DFT results

PBEsol on HSE06 geometries gives Si-site Ni in 4H-CSi (4H polytype, charge 0, spin 1, on the hexagonal site of Si, about Cs symmetry, nucleus: C with 4 Si at 1.88 to 1.89 Å, 4.75 Å from the atom with the most spin) a ¹³C isotropic hyperfine parameter a_iso of 5.72 MHz, an axial component b of the carbon-13 hyperfine tensor (A∥ = a + 2b) of 1.36 MHz and an atomic spin population (Voronoi partitioning) of 0.026 electrons.